DFT results

formula, space group, theory, result
cubic Li4MnBr6F, "F-43m, cubic", r2SCAN+U+rVV10, imaginary part of the interband dielectric function at 0.5 eV 6.2; imaginary part of the interband dielectric function at 0.75 eV 2.7; imaginary part of the interband dielectric function at 1 eV 4.4; imaginary part of the interband dielectric function at 1.25 eV 2.0; imaginary part of the interband dielectric function at 1.5 eV 0.15; imaginary part of the interband dielectric function at 2 eV 0.29
tetragonal ThRu2Si2, "I4/mmm, tetragonal", DFT (r2SCAN), imaginary part of the interband dielectric function at 3 eV 12; imaginary part of the interband dielectric function at 5 eV 13
tetragonal Ca3ScPt4, "P4/mmm, tetragonal", DFT (r2SCAN), imaginary part of the interband dielectric function at 3 eV 5.2; imaginary part of the interband dielectric function at 5 eV 7.7
cubic ordered Ba0.25Sr0.75Au, "Im-3m, cubic", DFT (r2SCAN), imaginary part of the interband dielectric function at 0.5 eV 35; imaginary part of the interband dielectric function at 0.75 eV 11; imaginary part of the interband dielectric function at 1 eV 6.5; imaginary part of the interband dielectric function at 1.25 eV 6.0; imaginary part of the interband dielectric function at 1.5 eV 5.1; imaginary part of the interband dielectric function at 2 eV 5.7